Calculated properties

Calculations on an In atom (bonded to 6 O; 2.76 Å from the defect) at interstitial H (charge +1; as a hydroxyl; nearest metals Ga at 2.3 Å, Ga at 2.3 Å, Zn at 2.7 Å, In at 2.8 Å and Zn at 3.0 Å) in amorphous 2:1:2 indium-gallium-zinc oxide with DFT (r2SCAN) (remark: not checked against measurements; a learned potential made the glass; without the cell's charged background, about 0.2 eV higher per unit of positive charge; with the core hole its sign may differ) yield an In 1s binding energy shift in the initial-state approximation, relative to the In mean in the pristine film of -0.36 eV and an In 1s binding energy shift without final-state effects, relative to the same atom in the absence of the defect of 0.15 eV.

Calculations on an In atom (neighbours O at 2.13, 2.22, 2.24, 2.27 and 2.48 Å; H at 1.74 Å; nearest metal Zn at 3.16 Å; 1.74 Å from the defect) at interstitial H (charge -1; as H on metal; nearest metals In at 1.7 Å, In at 3.1 Å, In at 3.3 Å, Ga at 3.6 Å and Zn at 3.7 Å) in amorphous 3:1:2 indium-gallium-zinc oxide with LAK on r2SCAN geometries (remark: such values missed their lab check, which had only other elements; a learned potential made the glass; usually not the lowest form at this charge) yield a ¹¹⁵In quadrupolar coupling constant C_Q of -446 MHz and a ηQ of 0.45.

With DFT (r2SCAN), we obtain for an O atom (bonded to 2 In and 1 Ga; 3.08 Å from the defect) at an O vacancy holding one H (charge +1; as H on metal; the missing O was bonded to 2 In and 1 Ga; nearest metals In at 1.8 Å, In at 2.0 Å, Ga at 2.8 Å, In at 3.6 Å and Ga at 3.7 Å) in amorphous In-Ga oxide (In:Ga = 1:1) (remark: such values missed their lab check; a learned potential made the glass; includes a lasting rearrangement of the glass) a C_Q(¹⁷O) of 4.09 MHz and a ηQ of 0.67.

With ωB97M-V/SMD//B3LYP-D4, we obtain for the aqueous cleavage of the Si-Si bond of SiH(OH)2-SiH3 (a cluster model of silicon) by OH⁻ (3 further explicit waters, etchant at 1 mol/L, associative path) (remark: this method missed its lab check) an overall free-energy barrier ΔG‡ (25 °C, largest climb from the reactants or any earlier minimum) of 38.4 kJ/mol, a log₁₀(k_TST/s⁻¹) per bond (25 °C, [etchant] = 1 M) of 6.1 and a log_10 of the per-bond second-order Eyring rate constant (M⁻¹ s⁻¹) at 25 °C in the dilute limit of 7.8.

With r2SCAN with half a core hole, we obtain for an O atom (neighbours Ga at 1.88 Å (which has 4 O), Zn at 1.95 Å (4 O), Ga at 1.98 Å (4 O), Zn at 2.26 Å (5 O)) in am-InGaZnO₄ (defect-free, quenched sample 5, 1 eV broadening, energy scale calibrated to ZnO's measured peak) (remark: such values missed their lab check; a learned potential made the glass) an onset energy of the oxygen K-edge NEXAFS spectrum at the 0.25 Mb level of 533.10 eV, an intensity-weighted mean energy of the O K-edge absorption (528–548 eV) of 538.91 eV and an E_peak of the O K-edge absorption (single peak) of 537.4 eV.

With r2SCAN+rVV10, we obtain for Au/h-BN free-standing monolayer with a pentagon-heptagon grain boundary, tilt angle 21.8°, homoelemental N-N bonds (one Au atom) (at the transition state for passing through) a height relative to the layer mid-plane (negative below) of 1.01 Å, a Bader charge on the Au atom of 0.30 e, a Hirshfeld spin population of Au, N↑ − N↓ of 0.20 Bohr magnetons, a net magnetic moment (spin) of 1 Bohr magnetons, a r_min(Au–N) of 2.01 Å and a r_min(Au–B) of 2.11 Å.

With DFT (r2SCAN), we obtain for Bi on Ga's site in zinc-blende GaAs in F-43m (neutral) a diagonal element of the isotropic on-site force-constant matrix of Bi of 9.5 eV/Å².

With B2GP-PLYP-D3(BJ)//ωB97X-D3(BJ), we obtain for the gas-phase ion-pair formation e⁻ + Htfac → CF3C(OH)CHC(O)CH2⁺ (rearranged) + H⁻ + e⁻ (parent molecule: trifluoroacetylacetone (enol)) (remark: not checked against measurements) a 0 K thermochemical limit for the reaction of 11.78 eV.